First-principles data

With GGA-PBEsol, we obtain for Sr2HfZrO6 (space group P4/mcc) a formation energy of -3.46 eV per atom.
Calculations on vanadium dioxide(R) with DFT-LDA (remark: doubtful: it includes the strain energy of another functional's geometry) yield a formation energy of -2.67 eV per atom. When it is measured, the formation enthalpy is -713 kJ/mol (tetragonal).
With WC, we obtain for CoNiAl2 (space group P21) a formation energy of -0.52 eV per atom.
With r²SCAN, we obtain for wurtzite aluminum phosphide (space group P63mc) a formation energy of -0.74 eV per atom. As measured, AlP (F-43m) has a formation enthalpy of -39.8 kcal/mol (298 K).